DFT results

Task: estimate the HSE06 momentum matrix elements and transition energies result for Sr in Ga30In6N36.
Answer: radiative electron capture coefficient 0.0949 10⁻¹³ cm³/s

Q: What does HSE06 momentum matrix elements and transition energies give for GaN containing the Si–Si defect pair?
A: The radiative electron capture coefficient is 1.14 10⁻¹³ cm³/s.

Q: What does HSE06 momentum matrix elements and transition energies give for the Ca-O defect in AlN?
A: The radiative electron capture coefficient is 3.43 10⁻¹³ cm³/s.